Simulation summary

Compound	Symmetry	Case	Functional	Remark	Result	measured
tetragonal CsKNb2O6	P4/mmm, No. 123	-	MACE-MPA-0 (machine-learned potential)	-	average volume per atom 14.0 A^3/atom	-
Hf2TiVN4	Cmmm	-1% biaxial strain in the (001) plane	PBEsol	-	longest Hf–X distance (X = first-shell neighbor) 2.175 Å; εzz (z normal to the (001) plane) 0.715 %	-
monoclinic InGaAs2	Cm, No. 8	-	SCAN	doubtful: so small a gap may close between the k-points	computed energy gap 0.05 eV	Ga0.5In0.5As (alloy): band gap 0.8 eV (polycrystal, 100 K, direct, n = 5e16 to 2.5e18 cm-3, photoconductivity)
Sn2SO	-	sheet, -2% biaxial strain in its plane	SCAN	doubtful	conduction band minimum below the vacuum level 3.59 eV	-